{"formula": "a single Cu adatom at an A step (with a square microfacet), with Mg in every second site of its edge, of Cu(111)", "xc": "r²SCAN+rVV10", "remark": "this method missed its lab check on metal adatoms; the added element's arrangement is assumed; one such structure, met by chance", "adsorption energy vs. the gas-phase atom in the incorporated or restructured geometry [eV]": -4.155}
{"formula": "Cl transfer from adsorbed SiHCl₃ to the Si/Ti-terminated C54-TiSi₂(131) surface (unit cell with a < b < c) to give SiHCl₂* and Cl*", "xc": "RPBE//rev-vdW-DF2", "reaction barrier measured from the adsorbed reactant [eV]": 0.23, "transition-state level on the energy profile, with the gas-phase reactant as zero [eV]": 0.22}
{"formula": "AlHCl₂_ad → AlHCl_ad + Cl_ad on Al-terminated γ-TiAl (110)", "xc": "rev-vdW-DF2", "Al–Cl distance in the transition state, breaking bond [Å]": 3.02, "ν_imag of the transition state (magnitude, slab frozen) [cm⁻¹]": 79, "transition-state net Bader charge of the adsorbate [e]": -1.50, "zero-point vibrational energy correction to the forward reaction barrier [eV]": -0.02}
{"formula": "bare W(110)", "case": "inhibitor layer of hexamethyldisilazane (bound by SiMe3(NHSiMe3) → Si2C6H18N* + ½ H2), 1.48 nm² cell", "xc": "r²SCAN+rVV10", "remark": "this method missed its lab check on layers' densities and losses; a molecule has in effect broken", "reaction energy per added molecule from 1.3 to 2 per nm² [eV]": -1.45}
{"formula": "N(CH₃)₂/Rh(111)", "xc": "rev-vdW-DF2", "minimum adsorbate–surface N–Rh distance [Å]": 2.10, "longest intra-adsorbate C-H bond length [Å]": 1.11, "carbon–nitrogen bond length in the adsorbate [Å]": 1.47}
{"formula": "β-Si3N4(0001) with 6.0 OH and 6.0 NH per nm²", "case": "reaction N-H* + Ru(EtCp)(NC4H4) → N-Ru(EtCp)* + pyrrole (Ru(EtCp)(NC4H4) = (ethylcyclopentadienyl)(pyrrolyl)ruthenium), 1.50 nm² cell", "xc": "r²SCAN+rVV10", "remark": "not checked against measurements; other bonds change too; the slab has a lower form", "reaction energy with the products still adsorbed, referenced to the separated reactants [eV]": 0.32, "overall reaction energy, separated reactants to separated products [eV]": 1.10, "gaseous product desorption energy [eV]": 0.78}
{"formula": "amorphous InGaZnO4 of low density (4.75 g/cm³)", "case": "In atom (bonded to 6 O at 2.09 to 2.41 Å), defect-free, quenched sample 6", "xc": "LAK on r²SCAN geometries", "remark": "such values missed their lab check, which had only other elements; a learned potential made the glass", "nuclear quadrupole interaction constant C_Q(¹¹⁵In) [MHz]": 239}
{"formula": "tetragonal Al₄Ca", "sg": "I4/mmm", "case": "Cl substituting for Ca", "xc": "PBEsol + defect scattering theory", "remark": "not checked against measurements", "direction-averaged residual resistivity per atomic percent in the dilute limit [μΩ cm per at.%]": 8.67}
{"formula": "unimolecular decomposition of ClOF(g) to ClF(g) and O(g)", "xc": "PBE0-D3(BJ)//ωB97X-D3(BJ)", "remark": "not checked against measurements", "bond cleavage energy at 0 K [eV]": 1.79}
{"formula": "gaseous Hf(OC6H5)(CH3O)(MeCp)2", "xc": "ωB97X-D3(BJ)", "total dipole moment [D]": 2.42}
{"formula": "free pair of neutral lithium and nitrogen atoms", "case": "lowest electronic state found, relative to the separated-atom limit", "xc": "scalar-relativistic MP2", "remark": "not checked against measurements", "pair interaction energy at an interatomic distance of 0.6 Å [eV]": 35.72, "pair interaction energy at an interatomic distance of 0.7 Å [eV]": 22.96, "pair interaction energy at an interatomic distance of 0.8 Å [eV]": 15.51, "pair interaction energy at an interatomic distance of 0.9 Å [eV]": 10.54, "pair interaction energy at an interatomic distance of 1 Å [eV]": 7.053, "pair interaction energy at an interatomic distance of 1.1 Å [eV]": 4.658}
{"formula": "RuO₄/O-terminated TiN(111), O filling the next N layer, one in three O bearing H", "case": "intact molecule, surface coverage 1.08 nm^-2", "xc": "r²SCAN+rVV10", "remark": "partly dissociated, with a bond stretched by over 18%; an idealized termination; a bond of the surface opens", "shortest O-Ti bond length between adsorbate and surface [Å]": 1.77, "maximum adsorption-induced Ru–O bond length change [Å]": 0.327}
{"formula": "amorphous Si2N2O with 1.7 NH2, 3.4 OH and 3.4 NH per nm²", "case": "reaction N-H* + PCl3 → N-PCl2* + HCl, 1.18 nm² cell", "xc": "r²SCAN+rVV10", "remark": "not checked against measurements; its edge-sharing tetrahedra may be unusually reactive; one patch of a glass that a learned potential made; the adsorbed by-product has given its proton to another atom; the slab has a lower form", "reaction energy with the products still adsorbed, referenced to the separated reactants [eV]": -0.95, "gaseous product desorption energy [eV]": 0.74}
{"formula": "amorphous Ga-Zn oxide (Ga:Zn = 1:2)", "case": "O atom (of those within 4 Å) whose 1s level changes most at an O vacancy holding one H (charge -1; with two electrons trapped on metals)", "xc": "LAK ΔSCF on r²SCAN geometries", "remark": "not checked against measurements; a learned potential made the glass; some sites may ionize in a larger cell; some sites include a lasting rearrangement of the glass; most sites are probably less stable than at charge +1", "O 1s binding energy shift scatter (1σ, 5 sites) [eV]": 0.44}
{"formula": "the gas-phase protolysis BBr3 + CH3OH → BBr2OCH3 + HBr", "xc": "PW6B95-D3(BJ)//ωB97X-D3(BJ)", "enthalpy of reaction at 298 K [kJ/mol]": -79.6}
{"formula": "a Si dangling bond (backed by two O and one Si) near the interface of SiO2 on Si0.75Ge0.25(110) strained to Si", "case": "1.4 Å into the amorphous SiO2 from interface 1, total charge 0, reaction: Si-H + H2O → Si-OH + H2", "xc": "HSE06", "remark": "one path at one site in one model; not checked against measurements", "relative energy of the initial configuration (zero: neutral passivated defect alone + gaseous H₂O) [eV]": -0.22, "energy of the transition state with respect to a lone neutral passivated site and a free H₂O molecule [eV]": 1.51}